Simulation summary

CuV2O6 [P2_1/c], ion: O, by: vacancy, directions: 1 by r2SCAN (on a learned potential's structures, which DFT didn't relax again where its forces were small, with any size correction from that potential's own relaxations) -> migration barrier for O by vacancies along the easiest path 0.15 eV
La2MgO4 [I4/mmm], ion: O, by: vacancy, directions: 1 by r2SCAN (on a learned potential's structures, which DFT didn't relax again where its forces were small, with any size correction from that potential's own relaxations) (remark: here with no correction for the supercell's size) -> migration barrier for O by vacancies along the easiest path 0.25 eV
sillimanite (Al2SiO5) [Pnma], ion: O, by: vacancy, directions: 1 by r2SCAN (on a learned potential's structures, which DFT didn't relax again where its forces were small, with any size correction from that potential's own relaxations) (remark: here with no correction for the supercell's size) -> migration barrier for O by vacancies along the easiest path 2.87 eV
γ-LiFeO2 [I4_1/amd], ion: O, by: vacancy, directions: 1 by r2SCAN+U (on a learned potential's structures, which DFT didn't relax again where its forces were small, with any size correction from that potential's own relaxations) (remark: here with no correction for the supercell's size) -> migration barrier for O by vacancies along the easiest path 0.96 eV
HfSn2O4 [P21/c], ion: O, by: vacancy, directions: 1 by r2SCAN+rVV10 (on a learned potential's structures, which DFT didn't relax again where its forces were small, with any size correction from that potential's own relaxations) -> migration barrier for O by vacancies along the easiest path 0.33 eV
Bi2HgO4 [P2_1/c], ion: O, by: vacancy, directions: 1 by r2SCAN+rVV10 (on a learned potential's structures, which DFT didn't relax again where its forces were small, with any size correction from that potential's own relaxations) -> migration barrier for O by vacancies along the easiest path 0.07 eV
Mg30ZnFeO32 [P4/mmm] by r2SCAN+U (on a learned potential's structures, which DFT didn't relax again where its forces were small, with any size correction from that potential's own relaxations) (remark: here with no correction for the supercell's size) -> migration barrier for O by vacancies along the easiest path 2.65 eV
SrLaSnSbO7 [Imma], ion: O, by: vacancy, directions: 1 by r2SCAN (on a learned potential's structures, which DFT didn't relax again where its forces were small, with any size correction from that potential's own relaxations) (remark: here with no correction for the supercell's size) -> migration barrier for O by vacancies along the easiest path 1.66 eV
MgNiGeO4 [Imma], ion: O, by: vacancy, directions: 1 by r2SCAN+U (on a learned potential's structures, which DFT didn't relax again where its forces were small, with any size correction from that potential's own relaxations) -> migration barrier for O by vacancies along the easiest path 1.25 eV
PbCuO2 [Imma], ion: O, by: vacancy, directions: 1 by r2SCAN+U (on a learned potential's structures, which DFT didn't relax again where its forces were small, with any size correction from that potential's own relaxations) (remark: here with no correction for the supercell's size) -> migration barrier for O by vacancies along the easiest path 0.90 eV
CuB2O4 [I-42d], ion: O, by: vacancy, directions: 1 by r2SCAN+U (on a learned potential's structures, which DFT didn't relax again where its forces were small, with any size correction from that potential's own relaxations) -> migration barrier for O by vacancies along the easiest path 1.29 eV
MgNiSiO4 [Pnma] by r2SCAN+U (on a learned potential's structures, which DFT didn't relax again where its forces were small, with any size correction from that potential's own relaxations) -> migration barrier for O by vacancies along the easiest path 1.24 eV
NbAsO4 [Pnma], ion: O, by: vacancy, directions: 1 by r2SCAN+D4 (on a learned potential's structures, which DFT didn't relax again where its forces were small, with any size correction from that potential's own relaxations) (remark: here with no correction for the supercell's size) -> migration barrier for O by vacancies along the easiest path 1.32 eV
Mg3TeO6 [R3] by r2SCAN (on a learned potential's structures, which DFT didn't relax again where its forces were small, with any size correction from that potential's own relaxations) -> migration barrier for O by vacancies along the easiest path 1.92 eV
ilmenite-type ZnTiO3, ion: O, by: vacancy, directions: 1 by r2SCAN (on a learned potential's structures, which DFT didn't relax again where its forces were small, with any size correction from that potential's own relaxations) -> migration barrier for O by vacancies along the easiest path 0.78 eV
Cu3SnTa3O11 [R-3c], ion: O, by: vacancy, directions: 1 by r2SCAN+U (on a learned potential's structures, which DFT didn't relax again where its forces were small, with any size correction from that potential's own relaxations) (remark: here with no correction for the supercell's size) -> migration barrier for O by vacancies along the easiest path 0.37 eV